A neutral native O interstitial in wurtzite MgO (supercell of 48 atoms, under oxygen-rich conditions) was studied in MACE-MPA-0+D3(BJ) (machine-learned potential), where its E_form equals 1.03 eV. Within PBE+D3(BJ), neutral antisite Nb on the W sublattice in NbWSe4 (P-6m2, no. 187) (24-site supercell, all Δμ = 0 relative to the elemental phases) is found to have an E_form of -0.90 eV. A neutral Se-on-Sb antisite in a sheet of BiSbSeTe2 (20-atom cell, from the pure elements) was studied in DFT (PBEsol), where its E_form equals 1.26 eV. Within DFT (PBEsol), a neutral missing N atom (next to 1 Ge and 2 Si) in Ge3Si3N8 (P31c, no. 159) (28-site supercell, all Δμ = 0 relative to the elemental phases) is found to have an E_form of 4.45 eV. A neutral missing Cr atom in Mo3CrN4 (P-3m1, no. 164) (32-site supercell, all Δμ = 0 relative to the elemental phases) was studied in DFT (PBEsol), where its E_form equals 0.32 eV. Within DFT (PBEsol), a neutral Ge vacancy (site 1 of 4) in Sn5Ge7 (C2) (24-atom cell, Sn-rich) (remark: doubtful: the reference from which the result counts may be unsound) is found to have an E_form of 1.28 eV. A neutral interstitial H atom in Li3Pb (Fm-3m, no. 225) (supercell of 32 atoms, under lead-rich conditions) was studied in DFT (PBE) (remark: doubtful: it includes the strain energy of another functional's geometry), where its E_form equals 0.43 eV. A neutral missing In atom in RbAu4In2 (I4/mcm, no. 140) (28-site supercell, all Δμ = 0 relative to the elemental phases) was studied in PBE+D4 (remark: doubtful: it includes the strain energy of another functional's geometry), where its E_form equals 1.66 eV. A neutral missing Ga atom (site 1 of 6) in Ga3SbAs2 (P3m1, no. 156) (48-site supercell, all Δμ = 0 relative to the elemental phases) was studied in DFT-LDA (remark: doubtful: it includes the strain energy of another functional's geometry), where its E_form equals 3.11 eV. Within rev-vdW-DF2, neutral antisite Mo on the Al sublattice (next to 8 Al, 1 Mo and 3 Ti) in TiMoAl6 (C2/m, no. 12) (24-site supercell, all Δμ = 0 relative to the elemental phases) (remark: doubtful: it includes the strain energy of another functional's geometry) is found to have an E_form of 1.41 eV. A neutral missing Ru atom (next to 3 Pt and 9 Ru) in Ru3Pt (Imm2, no. 44) (supercell of 36 atoms, under ruthenium-rich conditions) was studied in MACE-MPA-0 (machine-learned potential), where its E_form equals 1.89 eV. Within BLYP, a neutral interstitial N atom in C15 TaV2 (supercell of 24 atoms, under tantalum-rich conditions) (remark: doubtful: it includes the strain energy of another functional's geometry) is found to have an E_form of -1.59 eV. Within r²SCAN+rVV10, a neutral missing Au atom in AuSb2GaTe5 (P3m1, no. 156) (36-site supercell, all Δμ = 0 relative to the elemental phases) (remark: doubtful: it includes the strain energy of another functional's geometry) is found to have an E_form of 0.19 eV. A neutral interstitial H atom in GaAl3O6 (Pm, no. 6) (30-site supercell, all Δμ = 0 relative to the elemental phases) was studied in PET-OMat-S (machine-learned potential), where its E_form equals 1.75 eV. Within MACE-MPA-0 (machine-learned potential), a neutral missing Al atom in B2 AlIr (supercell of 32 atoms, under iridium-rich conditions) is found to have an E_form of 0.63 eV. Within DFT-LDA, a neutral missing As atom (site 7 of 7) in Ga3Al4As7 (Cm, no. 8) (42-site supercell, all Δμ = 0 relative to the elemental phases) (remark: doubtful: it includes the strain energy of another functional's geometry) is found to have an E_form of 4.20 eV. A neutral interstitial H atom in anti-NiAs-type NbN (supercell of 36 atoms, under nitrogen-rich conditions) was studied in DFT (PBE), where its E_form equals 1.22 eV. A neutral missing Mg atom (site 4 of 5) in Mg5ZnO6 (Cm, no. 8) (36-site supercell, all Δμ = 0 relative to the elemental phases) was studied in SevenNet-0 (machine-learned potential), where its E_form equals 7.23 eV. Within PET-OMAD-S (machine-learned potential), neutral antisite Ge on the Si sublattice (site 4 of 5) in Ta2W2Ge3Si5 (Pm, no. 6) (24-site supercell, all Δμ = 0 relative to the elemental phases) is found to have an E_form of 0.50 eV. A neutral N vacancy in TaN (P-3m1) (36-atom cell, N-rich) was studied in SevenNet-0 (machine-learned potential), where its E_form equals 2.98 eV. A neutral missing Mn atom (site 1 of 2) in D022 Mn3Ga (I4/mmm, no. 139) (supercell of 32 atoms, under gallium-rich conditions) was studied in DFT (PBEsol), where its E_form equals 1.57 eV. A neutral native Mg interstitial in MgCd2S2Se (Cm, no. 8) (biaxially strained by -2.4% in the (11-20) plane (ordered-cell indices), supercell of 24 atoms, chemical potentials of the pure elements) was studied in DFT (PBEsol), where its E_form equals 1.40 eV. A neutral missing O atom (next to 4 Mg) in CdMg2O3 (I-4m2, no. 119) (30-site supercell, all Δμ = 0 relative to the elemental phases) was studied in DFT (PBE), where its E_form equals 5.74 eV. Within r²SCAN+D3(BJ)-ATM, a neutral Mo vacancy (site 1 of 3) in WMo3S8 (Pmm2) (24-atom cell, from the pure elements) (remark: doubtful) is found to have an E_form of 7.14 eV. Within PET-OMAD-S (machine-learned potential), a neutral missing Cd atom (site 7 of 8) in Cd8Se5Te3 (Cm, no. 8) (32-site supercell, all Δμ = 0 relative to the elemental phases) is found to have an E_form of 2.57 eV. A neutral missing O atom in LiTi2O4 (I41/amd, no. 141) (28-site supercell, all Δμ = 0 relative to the elemental phases) was studied in DFT-LDA (remark: doubtful: it includes the strain energy of another functional's geometry), where its E_form equals 6.83 eV. Neutral antisite Sb on the As sublattice in Na2Zn2AsSb (P4mm, no. 99) (24-site supercell, all Δμ = 0 relative to the elemental phases) was studied in DFT (PBE) (remark: doubtful: it includes the strain energy of another functional's geometry), where its E_form equals 0.44 eV. Within r2SCAN meta-GGA, a neutral missing N atom (site 4 of 8) in SnGe3Si2N8 (Pm, no. 6) (28-site supercell, all Δμ = 0 relative to the elemental phases) is found to have an E_form of 4.24 eV. Within PBE+D4, a neutral missing Ga atom in GaAlAsSb (R3m, no. 160) (biaxially strained by +0.8% in the (0001) plane (ordered-cell indices), supercell of 28 atoms, chemical potentials of the pure elements) (remark: doubtful) is found to have an E_form of 2.22 eV. A neutral missing Si atom in YAlSi (Cmcm, no. 63) (36-site supercell, all Δμ = 0 relative to the elemental phases) was studied in DFT (PBEsol), where its E_form equals 1.65 eV. A neutral native W interstitial in orthorhombic W2C (supercell of 24 atoms, under tungsten-rich conditions) was studied in DFT (PBEsol), where its E_form equals 7.81 eV. Within DFT (PBE), a neutral Ir-on-Pt antisite (next to 2 Pd, 2 Pt and 6 Si) in IrPt2PdSi4 (Pm) (32-atom cell, from the pure elements) is found to have an E_form of -0.12 eV.